Simulation summary

r2SCAN+rVV10 run on Ta3Nb2Fe (Cmmm), neutral Ta-on-Nb antisite, 24-atom cell finished: mean density of states in a window of roughly ±0.4 eV centred on EF = 1.034 states/eV per atom, degree of spin polarisation around EF = 7.11 %, largest local magnetic moment (spin contribution) = 1.890 Bohr magnetons
HISS run on HfZr3CN3 (P4mm), neutral C vacancy, 32-atom cell finished: mean density of states in a window of roughly ±0.4 eV centred on EF = 0.249 states/eV per atom
r2SCAN+SOC run on Rh4PdAl5 (P4/mmm, no. 123), point defect V_Pd^0, supercell size: 40 atoms finished: mean density of states in a window of roughly ±0.4 eV centred on EF = 0.282 states/eV per atom
rSCAN run on TiW2Mn (P4/nmm, no. 129), point defect Mo_Mn, 25% Mo doping finished: mean density of states in a window of roughly ±0.4 eV centred on EF = 0.633 states/eV per atom